{"compound": "L10 FePd", "space_group": "P4/mmm", "method": "DFT-r2SCAN", "3d orbital population per Fe atom (occupied states)": 6.5, "band center ε_3d − E_F of occupied Fe states [eV]": -3.19, "4d orbital population per Pd atom (occupied states)": 9.3, "band center ε_4d − E_F of occupied Pd states [eV]": -3.51}
{"compound": "FeNi5Cu2", "space_group": "I4/mmm", "method": "DFT-r2SCAN", "3d orbital population per Fe atom (occupied states)": 6.6, "band center ε_3d − E_F of occupied Fe states [eV]": -3.62, "3d orbital population per Ni atom (occupied states)": 8.8, "band center ε_3d − E_F of occupied Ni states [eV]": -2.18, "3d orbital population per Cu atom (occupied states)": 9.8, "band center ε_3d − E_F of occupied Cu states [eV]": -3.01}
{"compound": "Sr₃Pd₆Al₂", "space_group": "Im3̄m", "method": "DFT-r2SCAN", "4d orbital population per Pd atom (occupied states)": 9.5, "band center ε_4d − E_F of occupied Pd states [eV]": -2.98, "3p orbital population per Al atom (occupied states)": 2.2, "band center ε_3p − E_F of occupied Al states [eV]": -2.94}
{"compound": "K3Cd2OsO6", "space_group": "C2/m", "method": "DFT-r2SCAN", "3p orbital population per K atom (occupied states)": 5.9, "mean energy of the filled potassium 3p states measured from the valence band edge [eV]": -13.65, "4d orbital population per Cd atom (occupied states)": 9.9, "mean energy of the filled cadmium 4d states measured from the valence band edge [eV]": -7.60, "5d orbital population per Os atom (occupied states)": 5.2, "mean energy of the filled osmium 5d states measured from the valence band edge [eV]": -4.07}
{"compound": "Cs8OCl3F3", "space_group": "R-3m", "method": "r2SCAN+rVV10", "2p orbital population per F atom (occupied states)": 5.9, "mean energy of the filled fluorine 2p states measured from the valence band edge [eV]": -3.64}
{"compound": "LaPd₄Bi₄", "space_group": "I4/m", "method": "r2SCAN+rVV10", "5d orbital population per La atom (occupied states)": 2.0, "band center ε_5d − E_F of occupied La states [eV]": -2.75, "4f orbital population per La atom (occupied states)": 0.2, "band center ε_4f − E_F of occupied La states [eV]": -2.29, "4d orbital population per Pd atom (occupied states)": 9.3, "band center ε_4d − E_F of occupied Pd states [eV]": -3.28}
{"compound": "Ca₂Pt₂Cd", "space_group": "Immm", "method": "DFT-r2SCAN", "5d orbital population per Pt atom (occupied states)": 9.4, "band center ε_5d − E_F of occupied Pt states [eV]": -3.08, "4d orbital population per Cd atom (occupied states)": 10, "band center ε_4d − E_F of occupied Cd states [eV]": -9.14}
{"compound": "CsMnTe₂", "space_group": "C2/m", "method": "r2SCAN+rVV10", "5p orbital population per Cs atom (occupied states)": 6.0, "mean energy of the filled cesium 5p states measured from the valence band edge [eV]": -9.25, "3d orbital population per Mn atom (occupied states)": 5.5, "mean energy of the filled manganese 3d states measured from the valence band edge [eV]": -3.30, "5s orbital population per Te atom (occupied states)": 1.9, "mean energy of the filled tellurium 5s states measured from the valence band edge [eV]": -10.95}
{"compound": "Sc₄Cu₂GaAl", "space_group": "R3̄m", "method": "DFT-r2SCAN", "3d orbital population per Sc atom (occupied states)": 1.9, "band center ε_3d − E_F of occupied Sc states [eV]": -1.84, "3d orbital population per Cu atom (occupied states)": 9.7, "band center ε_3d − E_F of occupied Cu states [eV]": -3.18, "4s orbital population per Ga atom (occupied states)": 1.3, "band center ε_4s − E_F of occupied Ga states [eV]": -6.58}
{"compound": "Sc₃InO", "space_group": "Cm", "method": "DFT-r2SCAN", "3d orbital population per Sc atom (occupied states)": 1.7, "band center ε_3d − E_F of occupied Sc states [eV]": -1.87, "5s orbital population per In atom (occupied states)": 1.2, "band center ε_5s − E_F of occupied In states [eV]": -6.00, "5p orbital population per In atom (occupied states)": 2.8, "band center ε_5p − E_F of occupied In states [eV]": -2.05}
{"compound": "NbRh", "space_group": "Amm2", "method": "DFT-r2SCAN", "4d orbital population per Nb atom (occupied states)": 4.1, "band center ε_4d − E_F of occupied Nb states [eV]": -2.62, "4d orbital population per Rh atom (occupied states)": 8.2, "band center ε_4d − E_F of occupied Rh states [eV]": -3.19}
{"compound": "Tl₂PuSe₃", "space_group": "P2₁/m", "method": "r2SCAN+rVV10", "4p orbital population per Se atom (occupied states)": 4.4, "mean energy of the filled selenium 4p states measured from the valence band edge [eV]": -2.03}
{"compound": "Ag₂AuGa", "space_group": "Pnma", "method": "DFT-r2SCAN", "4d orbital population per Ag atom (occupied states)": 9.8, "band center ε_4d − E_F of occupied Ag states [eV]": -4.85, "5d orbital population per Au atom (occupied states)": 9.6, "band center ε_5d − E_F of occupied Au states [eV]": -4.93, "4s orbital population per Ga atom (occupied states)": 1.5, "band center ε_4s − E_F of occupied Ga states [eV]": -6.31}
{"compound": "C₂₂H₁₂F₈N₆NiO₂", "space_group": "P1̄", "method": "r2SCAN+rVV10", "2p orbital population per N atom (occupied states)": 3.8, "mean energy of the filled nitrogen 2p states measured from the valence band edge [eV]": -4.73, "1s orbital population per H atom (occupied states)": 0.7, "mean energy of the filled hydrogen 1s states measured from the valence band edge [eV]": -5.55, "2p orbital population per F atom (occupied states)": 5.1, "mean energy of the filled fluorine 2p states measured from the valence band edge [eV]": -7.04}
{"compound": "InSbSe4", "space_group": "P2/m", "method": "r2SCAN+rVV10", "4p orbital population per Se atom (occupied states)": 4.4, "band center ε_4p − E_F of occupied Se states [eV]": -2.23}
{"compound": "ScTaPt₂Sn₂", "space_group": "Pmn2₁", "method": "DFT-r2SCAN", "3d orbital population per Sc atom (occupied states)": 1.8, "mean energy of the filled scandium 3d states measured from the valence band edge [eV]": -2.14, "5d orbital population per Ta atom (occupied states)": 3.8, "mean energy of the filled tantalum 5d states measured from the valence band edge [eV]": -2.78, "5d orbital population per Pt atom (occupied states)": 8.9, "mean energy of the filled platinum 5d states measured from the valence band edge [eV]": -4.31}
{"compound": "AgUBr5", "space_group": "C2/c", "method": "r2SCAN+rVV10", "4d orbital population per Ag atom (occupied states)": 9.9, "mean energy of the filled silver 4d states measured from the valence band edge [eV]": -3.04, "6d orbital population per U atom (occupied states)": 2.2, "5f orbital population per U atom (occupied states)": 2.9, "mean energy of the filled uranium 5f states measured from the valence band edge [eV]": -0.73, "4p orbital population per Br atom (occupied states)": 5.2}
{"compound": "Ce₆PaO₁₂", "space_group": "R3̄", "method": "r2SCAN+U", "5f orbital population per Pa atom (occupied states)": 1.5, "band center ε_5f − E_F of occupied Pa states [eV]": -3.98, "2p orbital population per O atom (occupied states)": 4.7, "band center ε_2p − E_F of occupied O states [eV]": -4.09}
{"compound": "Tl₂MnNp₂Se₆", "space_group": "C2/m", "method": "r2SCAN+rVV10", "6s orbital population per Tl atom (occupied states)": 1.9, "mean energy of the filled thallium 6s states measured from the valence band edge [eV]": -4.47, "6p orbital population per Tl atom (occupied states)": 0.9, "3d orbital population per Mn atom (occupied states)": 5.3, "mean energy of the filled manganese 3d states measured from the valence band edge [eV]": -2.93, "6d orbital population per Np atom (occupied states)": 2.3}
{"compound": "Rh₃IrGe₄", "space_group": "Pm", "method": "DFT-r2SCAN", "4p orbital population per Ge atom (occupied states)": 2.6, "band center ε_4p − E_F of occupied Ge states [eV]": -3.87}
{"compound": "Mg₂Rh₄GaGe", "space_group": "P4/mmm", "method": "DFT-r2SCAN", "4d orbital population per Rh atom (occupied states)": 8.6, "band center ε_4d − E_F of occupied Rh states [eV]": -2.66, "4s orbital population per Ga atom (occupied states)": 1.2, "band center ε_4s − E_F of occupied Ga states [eV]": -7.52, "4p orbital population per Ga atom (occupied states)": 2.4, "band center ε_4p − E_F of occupied Ga states [eV]": -3.82}
{"compound": "AgAu₂F₈", "space_group": "P1̄", "method": "r2SCAN+rVV10", "4d orbital population per Ag atom (occupied states)": 9.3, "mean energy of the filled silver 4d states measured from the valence band edge [eV]": -2.26, "5d orbital population per Au atom (occupied states)": 8.6, "mean energy of the filled gold 5d states measured from the valence band edge [eV]": -2.96, "2p orbital population per F atom (occupied states)": 5.5, "mean energy of the filled fluorine 2p states measured from the valence band edge [eV]": -3.29}
{"compound": "Sr₂PtN₂", "space_group": "I4/mmm", "method": "DFT-r2SCAN", "5d orbital population per Pt atom (occupied states)": 8.4, "mean energy of the filled platinum 5d states measured from the valence band edge [eV]": -3.66, "2p orbital population per N atom (occupied states)": 4.4, "mean energy of the filled nitrogen 2p states measured from the valence band edge [eV]": -2.79}
{"compound": "CaNiVO(PO₄)₂", "space_group": "Pnma", "method": "r2SCAN+U", "3d orbital population per Ni atom (occupied states)": 8.2, "mean energy of the filled nickel 3d states measured from the valence band edge [eV]": -3.11, "3d orbital population per V atom (occupied states)": 2.9, "mean energy of the filled vanadium 3d states measured from the valence band edge [eV]": -3.33, "3p orbital population per P atom (occupied states)": 1.0, "mean energy of the filled phosphorus 3p states measured from the valence band edge [eV]": -6.12}
{"compound": "Pd₂InSb", "space_group": "P6̄m2", "method": "DFT-r2SCAN", "5s orbital population per Sb atom (occupied states)": 1.6, "band center ε_5s − E_F of occupied Sb states [eV]": -9.51, "5p orbital population per Sb atom (occupied states)": 3.2, "band center ε_5p − E_F of occupied Sb states [eV]": -3.47}
{"compound": "Hf₂RuIn", "space_group": "P4/mmm", "method": "DFT-r2SCAN", "5d orbital population per Hf atom (occupied states)": 2.9, "band center ε_5d − E_F of occupied Hf states [eV]": -2.61, "4d orbital population per Ru atom (occupied states)": 7.3, "band center ε_4d − E_F of occupied Ru states [eV]": -3.04, "5s orbital population per In atom (occupied states)": 1.0, "band center ε_5s − E_F of occupied In states [eV]": -6.31}
{"compound": "SrMgCr₂O₈", "space_group": "P3̄m1", "method": "DFT-r2SCAN", "3d orbital population per Cr atom (occupied states)": 3.9, "mean energy of the filled chromium 3d states measured from the valence band edge [eV]": -3.86, "2p orbital population per O atom (occupied states)": 4.8, "mean energy of the filled oxygen 2p states measured from the valence band edge [eV]": -2.27}
{"compound": "HfPdPtIn", "space_group": "F-43m", "method": "DFT-r2SCAN", "5d orbital population per Hf atom (occupied states)": 2.8, "band center ε_5d − E_F of occupied Hf states [eV]": -3.27, "4d orbital population per Pd atom (occupied states)": 9.3, "band center ε_4d − E_F of occupied Pd states [eV]": -3.59, "5d orbital population per Pt atom (occupied states)": 8.9, "band center ε_5d − E_F of occupied Pt states [eV]": -3.93}
{"compound": "Hf₃Zr₃In₂", "space_group": "Pmmm", "method": "DFT-r2SCAN", "5d orbital population per Hf atom (occupied states)": 3.0, "band center ε_5d − E_F of occupied Hf states [eV]": -1.52, "4d orbital population per Zr atom (occupied states)": 3.1, "band center ε_4d − E_F of occupied Zr states [eV]": -1.47, "5s orbital population per In atom (occupied states)": 1.1, "band center ε_5s − E_F of occupied In states [eV]": -6.41}
{"compound": "BaAg₂RuF₈", "space_group": "P2/m", "method": "DFT-r2SCAN", "2p orbital population per F atom (occupied states)": 5.6, "mean energy of the filled fluorine 2p states measured from the valence band edge [eV]": -4.48}
{"compound": "D022 tantalum trialuminide", "method": "DFT-r2SCAN", "5d orbital population per Ta atom (occupied states)": 4.6, "band center ε_5d − E_F of occupied Ta states [eV]": -2.42, "3p orbital population per Al atom (occupied states)": 2.1, "band center ε_3p − E_F of occupied Al states [eV]": -4.20}
{"compound": "Ba₂Au", "space_group": "P3̄m1", "method": "r2SCAN+rVV10", "5p orbital population per Ba atom (occupied states)": 6.0, "band center ε_5p − E_F of occupied Ba states [eV]": -14.58, "5d orbital population per Au atom (occupied states)": 9.8, "band center ε_5d − E_F of occupied Au states [eV]": -4.98}